wet-etch reaction in which aqueous F⁻ breaks the Si-Si bond of silicon modeled as a Si(SiH3)(OH)2-SiH3 cluster, without additional explicit water molecules, etchant 1 mol L⁻¹, associative route by ωB97M-V/SMD//B3LYP-D4 (remark: this method missed its lab check; with so few waters the separated reactants lie too high, so the etchant seems too reactive) → electronic energy of the post-reaction complex with respect to the separated reactants -163.3 kJ/mol
aqueous scission of the Si-Si bond in Si(OH)F-Si by water, assisted by NH3, on the edge of a 10-atom silicon cage terminated with H, a cluster model of Si (100), with 3 extra explicit water molecules and 1 M etchant, via an associative route by ωB97M-V/SMD//B3LYP-D4 (remark: this method missed its lab check) → electronic energy of the post-reaction complex with respect to the separated reactants -143.3 kJ/mol
B-O bond-breaking reaction in wet etching of borosilicate glass (modeled as a B(OH)2-OSi(OH)3 cluster) by aqueous HF, with 6 extra explicit water molecules and 1 M etchant, via an associative route by ωB97M-V/SMD//B3LYP-D4 (remark: this method missed its lab check) → electronic energy of the post-reaction complex with respect to the separated reactants -60.7 kJ/mol
H3O⁺-assisted aqueous-phase cleavage of the Si-O bond at Si(OH)2-O in the ring Si(OH)2O(SiH2O)3 by H3PO4, standing for SiO2, associative mechanism, 3 additional explicit waters, preformed etchant complex at 1 mol/L by ωB97M-V/SMD//B3LYP-D4 (remark: this method missed its lab check) → electronic energy of the post-reaction complex with respect to the separated reactants -41.7 kJ/mol